compound & case & theory & remark & nuclear quadrupole coupling constant C_Q of ⁶⁷Zn [MHz] \\
\hline
amorphous phase of InGaZnO$_4$ (3 K/ps quench) & Zn atom (bonded to 4 O; 3.44 Å from the defect) at an O vacancy holding two H (charge 0; as two H on metals; the missing O was bonded to 2 In and 1 Zn; nearest metals In at 2.0 Å, In at 2.1 Å, Zn at 2.2 Å, Ga at 2.9 Å and Zn at 3.3 Å) & HSE06 on r2SCAN geometries & such values missed their lab check; a learned potential made the glass & 36.7 \\